DFT results

Calculations on Al2Mn [P4/mmm, tetragonal] with r2SCAN + spin-orbit coupling yield an orbital magnetic moment of manganese with spins along c of 0.017 μ_B and a μ_orb of Mn (spins ∥ a) of 0.018 μ_B.
Calculations on Sc2CoInC [P4/mmm] with r2SCAN + spin-orbit coupling yield an orbital magnetic moment of scandium with spins along c of 0.006 μ_B.
Calculations on Cr2FeB2 [Cmmm] with r2SCAN + spin-orbit coupling yield an orbital contribution to the Fe magnetic moment with spins oriented along [1 −0.04 0] of 0.046 μ_B and an orbital magnetic moment of iron with spins along c of 0.043 μ_B.
With r2SCAN + spin-orbit coupling, we obtain for ScCrI6 [P-31m] an orbital magnetic moment of iodine with spins along c of 0.010 μ_B, an orbital magnetic moment of chromium with spins along [210] of 0.058 μ_B and an orbital magnetic moment of iodine with spins along [210] of 0.012 μ_B.
With r2SCAN + spin-orbit coupling, we obtain for Mn3C2 [R-3c, rhombohedral] an orbital magnetic moment of manganese with spins along c of 0.018 μ_B and a μ_orb of Mn (spins ∥ a) of 0.016 μ_B.
With r2SCAN + spin-orbit coupling, we obtain for VBO3 [P21/m, monoclinic] an orbital contribution to the V magnetic moment with spins oriented along [−0.41 0 1] of -0.035 μ_B.
With r2SCAN + spin-orbit coupling, we obtain for Fe2Hf2Ge2C [C2/m, monoclinic] an orbital magnetic moment of hafnium with spins along [304] of 0.001 μ_B, an orbital magnetic moment of iron with spins along [304] of 0.080 μ_B and an orbital magnetic moment of germanium with spins along [304] of 0.003 μ_B.
With r2SCAN + spin-orbit coupling, we obtain for Hf3Fe2Ru [P4/mmm] a μ_orb of Fe (spins ∥ a) of 0.011 μ_B.